Computed values

VN (vanadium nitride) in P-6m2, with the lattice vectors of NbN | GGA-PBE | mean carrier speed at the Fermi energy: 2.002 10⁵ m/s